Simulation summary

According to LDA, Y3LaAs4 (Pm-3m, No. 221) has an energy of mixing from YAs and LaAs in the Fm-3m structure of 42.84 meV/atom.